DFT results

reaction Mo(CH2CHCH2)Cp(CO)2* → Mo(CH2CHCH2)Cp(CO)* + CO* on Mo(321) precovered with 10.8 O per nm², 1.67 nm² cell by harmonic transition-state theory on optB88-vdW//rev-vdW-DF2 (remark: the same calculation in rev-vdW-DF2 missed its lab check on clean surfaces' barriers; the barrier may be far too high, as the path may not begin at the reactant's lowest pose; the saddle has no imaginary mode on a rigid slab; may be too fast, as any rise to the separated fragments isn't counted) => log10 of the reactive sticking probability at 300 °C, assuming no blocking by the layer -13.1
amorphous In-Ga-Zn-O (In:Ga:Zn = 2:1:1), O atom (bonded to 3 In and 1 Zn; 3.29 Å from the defect) at interstitial H (charge +1; as a hydroxyl; nearest metals Zn at 2.5 Å, In at 2.5 Å, Ga at 2.7 Å, In at 2.7 Å and In at 2.9 Å) by LAK on r2SCAN geometries (remark: such values missed their lab check; a learned potential made the glass; includes a lasting rearrangement of the glass) => NQCC C_Q for ¹⁷O 1.66 MHz